DFT results

When a cobalt-on-germanium substitution (Co_Ge) in spinel nickel orthogermanate (substitution level 1/8) is calculated with PBEsol, the total magnetization of the cell is 33 μ_B and the maximum local spin moment is 2.050 μ_B.
We ran HSE06 on neutral nickel on the chromium site (Ni_Cr) in GaNiCr4S8 (F-43m, #216) (periodic cell with 28 atoms) (remark: doubtful) and found that its total magnetization of the cell is 20 μ_B and its maximum local spin moment is 3.030 μ_B.
When a vanadium-on-silicon substitution in HgCu2SiS2Se2 (C2, #5) (substitution level 1/4) is calculated with r2SCAN+D3(BJ)-ATM, the total magnetization of the cell is 1 μ_B and the maximum local spin moment is 1.226 μ_B.
When an antimony-on-tellurium substitution (Sb_Te) (site 4 of 6) in HgCd6SeTe6 (R3m, #160) (substitution level 1/18) is calculated with MS-PBEl (remark: doubtful: the moment doesn't fit the electron count, so bands are partly filled on this k-mesh), the total magnetization of the cell is 0.555 μ_B and the maximum local spin moment is 0.062 μ_B.
We ran HSE06 on neutral chlorine on the gold site (Cl_Au) in AuCuRb2Cl6 (I4/mmm, #139) (periodic cell with 40 atoms) and found that its total magnetization of the cell is 0.000 μ_B.
When a silicon-on-oxygen substitution (Si_O) (site 1 of 2) in Ni4BaO8 (R-3m, #166) (substitution level 1/16) is calculated with r²SCAN (remark: doubtful), the total magnetization of the cell is 10 μ_B.
We ran r2SCAN+rVV10 on a silicon-on-arsenic substitution (Si_As) (site 3 of 5) in Al3In3PAs5 (Pm, #6) (substitution level 1/10) (remark: doubtful: the moment doesn't fit the electron count, so bands are partly filled on this k-mesh) and found that its total magnetization of the cell is 0.555 μ_B and its maximum local spin moment is 0.120 μ_B.
We ran PBEsol on neutral aluminum on the chromium site (Al_Cr) in AlCr3Mn2Se8 (R-3m, #166) (periodic cell with 28 atoms) and found that its total magnetization of the cell is 34.99 μ_B and its maximum local spin moment is 4.114 μ_B.
When a neutral selenium vacancy (V_Se) in NiMnSe2O8 (P-3m1, #164) (periodic cell with 36 atoms) is calculated with r2SCAN+rVV10 (remark: not the ground state; doubtful), the total magnetization of the cell is 15 μ_B.
When RhFe4Ta (F-43m, #216) is calculated with HSE12s, the total magnetization of the cell is 47.83 μ_B and the maximum local spin moment is 3.188 μ_B.
We ran HSE06 on a carbon-on-nitrogen substitution (C_N) (next to 3 Al and 1 In) in Al4In3N7 (Imm2, #44) (substitution level 1/14) and found that its total magnetization of the cell is 1 μ_B.
We ran r²SCAN on a neutral indium vacancy (V_In) (site 2 of 2) in In2Sc3Y3N8 (Pm, #6) (periodic cell with 32 atoms) (remark: doubtful: the moment doesn't fit the electron count, so bands are partly filled on this k-mesh) and found that its total magnetization of the cell is 2.712 μ_B and its maximum local spin moment is 0.475 μ_B.